Zr diffusion along the coincidence interface of Cu(111) with Al-terminated α-Al2O3(0001), matched at 13:4 surface cells, rotated by 13.9°, Al2O3 strained by -4.2% and -4.2% / RPBE (remark: the same calculation in r2SCAN missed its lab check; an idealized interface; metastable, as the host can rebuild around the defect; the cell's two interfaces act on each other across the thin layer) / Zr interstitial(cy) migration barrier along [$\bar{1}$01] 1.36 eV / Zr interstitial(cy) migration barrier along [1$\bar{2}$1] 1.36 eV